Computed values

* layered CrLiO2 [R-3m]: DFT (r2SCAN) mean spins with what they induce (Cr) 2.9 μB
* ScPuSe2 [R-3m]: DFT (r2SCAN) site moments (Sc) -0.10 μB, site moments (Pu) 5.18 μB
* AgCoY [Cmcm]: DFT (r2SCAN) field gradient Vzz (Ag) -2.13 ×10²¹ V/m², field gradient's asymmetry (Ag) 0.60
* C16H9MnO6 [P-1]: r²SCAN+rVV10 net magnetic moment 0.00 μB per atom
* BeAgCl4 [I-4]: r²SCAN+rVV10 volume 23.1 Å³ per atom
* RbCs2IF6 [P-1]: DFT (r2SCAN) mean Bader charge (Cs) 0.90 e, mean Bader charge (Rb) 0.91 e, mean Bader charge (I) 1.88 e, mean Bader charge (F) -0.77 e
* AlCo4La2Ge3 [P-4m2]: DFT (r2SCAN) electrons per atom (filled shells, Al 3p) 2.1, band centre from the Fermi level (filled shells, Al 3p) -3.37 eV, electrons per atom (filled shells, Ge 4s) 1.4, band centre from the Fermi level (filled shells, Ge 4s) -8.93 eV, electrons per atom (filled shells, Ge 4p) 3.1, band centre from the Fermi level (filled shells, Ge 4p) -3.09 eV
* Bi6CaBa3Se13 [P2_1/m]: r²SCAN+rVV10 formation energy -1.16 eV per atom
* ZnRu4Y5 [P4/mmm], ruthenium-99 Mössbauer spectra: DFT (r2SCAN) mean isomer shift against Ru metal -0.17 mm/s
* Pd3NiLa2Sb4 [P-4m2]: DFT (r2SCAN) formation energy -0.88 eV per atom
* Ni2TaSb2 [Pnma]: r²SCAN+rVV10 mean Bader charge (Ta) 1.36 e, mean Bader charge (Ni) -0.70 e, mean Bader charge (Sb) 0.02 e
* Cm2GeCl2 [P-3m1]: r²SCAN+rVV10 mean Bader charge (Cm) 1.64 e, mean Bader charge (Ge) -1.77 e, mean Bader charge (Cl) -0.76 e